Simulation summary

r²SCAN+U gives Ba$_2$AgNi$_3$F$_{12}$ (C2/m) a net moment of 0.06 μB per atom.